First-principles data

With PBEsol, we obtain for cesium rhenium phosphide (CsRe₂P₂) in #139 (in the CsMn₂P₂ lattice) (remark: without LO-TO splitting) an ω_max(Γ) of 421 cm-1.